First-principles data

Formula & Symmetry & Case & Method & Remark & Result \\
\hline
gaseous Ga(NCO)2 & - & name: bis(isocyanato)gallium & G0W0@ωB97X-D3(BJ)//ωB97X-D3(BJ) & not checked against measurements & binding energy of the occupied level numbered 7 from the HOMO, degenerate sets counted once 16.4 eV; binding energy of the occupied level numbered 8 from the HOMO, degenerate sets counted once 17.3 eV; binding energy of the occupied level numbered 9 from the HOMO, degenerate sets counted once 17.8 eV; binding energy of the occupied level numbered 10 from the HOMO, degenerate sets counted once 18.8 eV; binding energy of the occupied level numbered 11 from the HOMO, degenerate sets counted once 27.7 eV; binding energy of the occupied level numbered 12 from the HOMO, degenerate sets counted once 29.0 eV \\
freestanding Hf0.5Zr0.5O2 membrane with (211) faces and 5 cation layers, derived from the antipolar orthorhombic Pbca polymorph & - & indexed on a 10.0 × 5.2 × 5.1 Å cell, Hf and Zr in alternate planes, with 4 × (O replaced by NH) on each face per 90 Å² cell & r2SCAN+rVV10 & not checked against measurements; sensitive to the arrangement of H & mean cation–N bond length for 4-coordinate N on the lower-vacuum-level side 2.12 Å; mean Bader partial charge of N with cation coordination number 4 at the lower-vacuum-level termination -1.68 e; average cation–NH bond length for NH coordinated to 3 cations on the lower-vacuum-level face 2.27 Å; mean Bader charge on NH coordinated to 3 cations on the lower-vacuum-level side -1.22 e; average cation–NH2 bond length for NH2 coordinated to 2 cations on the lower-vacuum-level face 2.32 Å; mean Bader charge on NH2 coordinated to 2 cations on the lower-vacuum-level side -0.64 e \\
amorphous ternary oxide containing indium and gallium in a mole ratio of 1 to 2 & - & Ga atom (bonded to 4 O; 3.12 Å from the defect) at interstitial H (charge -1; as a hydroxyl; nearest metals Ga at 2.4 Å, In at 2.7 Å, Ga at 2.8 Å, Ga at 3.1 Å and Ga at 3.2 Å) & DFT-r2SCAN & not checked against measurements; a learned potential made the glass; metals trap two of the electrons, and in HSE06 such forms are almost never as stable as charge +1; includes a lasting rearrangement of the glass; without the cell's charged background, about 0.2 eV higher per unit of positive charge; with the core hole its sign may differ & ΔEB(Ga 1s, initial state) with respect to the pristine-film Ga average -0.02 eV; initial-state ΔBE(Ga 1s) vs. the same atom without the defect 0.33 eV \\
polar orthorhombic HfO2 & Pca2_1, #29 & magnesium–fluorine complex (MgHf–FO), charge 0, spin 1/2, on the O site with 3 Hf at a mean 2.10 Å, about C1 symmetry, nucleus: Hf with 7 O at 2.02 to 2.27 Å, 2.27 Å from the atom with the most spin & DFT-HSE06 & this charge is never the stable one; the electron may be partly the host's own & net unpaired spin inside the atomic Voronoi polyhedron -0.011 electrons; net p-electron spin within the atom's projector augmented-wave sphere -0.001 electrons; d contribution to the site's PAW-sphere spin magnetisation -0.011 electrons \\
Al1 As1 & F-43m, #216 & Al-site Be in the core of the 30° Al-core Shockley partial, Burgers vector 1/6⟨112⟩, line along ⟨110⟩, glide plane (111), core structure: glide set, with its core atoms paired along the line, one defect per 16.1 Å of line & dielectric-dependent r2SCAN hybrid on r2SCAN geometries & the same calculation in r2SCAN missed its lab check in Si; includes the potential of a charged line, which depends on the cell & defect–dislocation binding energy at midgap EF, q = +1 at the core and q = -1 in the bulk, positive for attraction 0.80 eV \\
hydroxylated In2O3 (bixbyite) (111), 3.4 bridging OH/nm^2 & - & reaction O-ZnMe* + H2O → O-Zn(OH)* + CH4 (co-reactant's ligand exchange; following O-H* + ZnMe2 → O-ZnMe* + CH4; the grafted Zn is bonded to one O and one OH of the surface), 1.78 nm² cell & transition-state theory on ωB97M-V//r2SCAN+rVV10 & r2SCAN+rVV10 missed its lab check on barriers & log10 of the rate coefficient in s⁻¹ for crossing the barrier out of the adsorbed state at 400 °C 2.5 \\
Cu & Fm-3m, #225 & cleavage fracture on a (111) plane decorated with Sn_Cu substitutional defects, 18.09 Sn per nm² or 1 per primitive cell of the plane, neutral cell, cut between atomic planes 2.06 Å apart & DFT-r2SCAN & not checked against measurements & relaxed cleavage energy (sum over both faces) 1.257 J m⁻² \\
substrate-free HfO2 film 6 cation layers thick, cut parallel to the (-111) plane of the monoclinic P21/c crystal & - & with 2 H2O taken up on each face, doped with 1 La for Hf and 1 interstitial H per 44 Å² cell, dopants in the second cation layer & PBEsol on r2SCAN+rVV10 geometries & the same calculation in r2SCAN+rVV10 missed its lab check & ΔE_seg referenced to the film's central layers (negative if exothermic) -0.102 eV per La \\
reaction Ir(C2H4)2(Cp)* → Ir(C2H4)2* + (Cp)* on Ir(111) precovered with 5.6 NH per nm² & - & 1.61 nm² cell & RPBE//rev-vdW-DF2 & the layer rearranges into a lower form than its reference; counts from the reactant's rearranged layer; the search may have missed a lower arrangement of the layer; a lower path, on which other bonds change too, may exist; the saddle is mainly another motion than the bond's breaking; the reactant is unbound in this method, so this means little & activation energy from the adsorbed reactant 2.49 eV \\
the reaction Si2Cl6* → 2 SiCl3* on Si-terminated Mo3Si(110) precovered with 3.0 CO per nm² & - & 1.35 nm² cell & optB88-vdW//rev-vdW-DF2 & the same calculation in rev-vdW-DF2 missed its lab check on clean surfaces' barriers; DFT didn't follow the whole path; it binds differently on the clean surface; the clean surface's value is doubtful & transition-state destabilization relative to the clean surface, both energies referenced to the gas (positive = less stable) 0.23 eV \\
amorphous InGaZnO4 cooled from the melt at 3 K/ps & - & In atom (bonded to 4 O and 1 H; to 5 O without the defect; 1.88 Å from the defect) at an O vacancy holding one H (charge +1; as H on metal; the missing O was bonded to 1 In, 1 Ga and 1 Zn; nearest metals Zn at 1.8 Å, In at 2.0 Å, Ga at 2.5 Å, Ga at 3.3 Å and In at 3.7 Å) & HSE06 on r2SCAN geometries & such values missed their lab check, which had only other elements; a learned potential made the glass & ¹¹⁵In quadrupolar coupling constant C_Q -135 MHz \\
non-crystalline In–Ga–Zn oxide with [In]:[Ga]:[Zn] = 10:1:1 & - & O atom (bonded to 3 In and 1 Zn; 3.96 Å from the defect) at interstitial H (charge -1; as H on metal; nearest metals In at 1.8 Å, Zn at 2.7 Å, In at 2.9 Å, In at 3.3 Å and Ga at 3.3 Å) & DFT-r2SCAN & such values missed their lab check; a learned potential made the glass; the structure isn't a minimum in HSE06; usually not the lowest form at this charge; the sign means little, as η is near 1 & ¹⁷O quadrupolar coupling constant C_Q 1.15 MHz; asymmetry parameter η of the electric field gradient tensor 0.91 \\
CH3CH(CH3)NCCH3 adsorbed on Ni/Si-terminated NiSi(010) (axes b < a < c) & - & - & rev-vdW-DF2 & - & net atoms-in-molecules (AIM) charge of the adsorbate -0.95 e; adsorbate-induced work function change, one adsorbate per 1.16 nm² -1.11 eV; ω_max of the adsorbate (harmonic) 3017 cm-1 \\
initially bare Ru(10-10), after adsorbing 8.7 Cl per nm² & - & 0.92 nm² cell & r2SCAN+rVV10 & r2SCAN+rVV10's magnetism here may be an artefact; this method missed its lab check on level shifts & work function Φ 4.86 eV; Δφ vs. the unmodified surface 0.00 eV \\
perovskite BaZrO3:La,Li (1 La_Ba + 1 Li_Ba per 8 f.u.) & - & lowest arrangement found, stress-free, space group Pm & r2SCAN+rVV10 & not checked against measurements & mean distance between zirconium and its coordinating neighbours 2.100 Å; smallest nearest-neighbor distance around Zr 2.062 Å; effective co-ordination number of zirconium 6; maximum atomic displacement of Zr relative to its ideal position 0.06 Å; maximum atomic displacement of O relative to its ideal position 0.39 Å \\
amorphous ternary oxide containing indium and zinc in a mole ratio of 1 to 3 & - & Zn atom (with a share of the trapped electrons; neighbours O at 1.94, 2.08 and 2.11 Å; nearest metal Zn at 2.45 Å; 2.38 Å from the defect) at interstitial H (charge -1; as a hydroxyl; nearest metals Zn at 2.4 Å, Zn at 2.4 Å, Zn at 2.7 Å, Zn at 2.8 Å and Zn at 2.9 Å) & HSE06 ΔSCF on r2SCAN geometries & not checked against measurements; a learned potential made the glass; it may ionize in a larger cell; metals trap two of the electrons, and in HSE06 such forms are almost never as stable as charge +1; includes a lasting rearrangement of the glass; without the cell's charged background, about 0.2 eV higher per unit of positive charge & ΔEB(Zn 2p) with respect to the pristine-film Zn average -0.25 eV \\